Compound	Space group	System	Functional	Remark	Result
In6CrO12	R-3	-	PBE	doubtful	CBM effective mass 1.88 m_0
NbW3S8	P-6m2	pressure: 1 GPa	GFN1-xTB (tight binding)	-	electronic density of states near the Fermi level (within about 0.4 eV) 0.257 states/eV per atom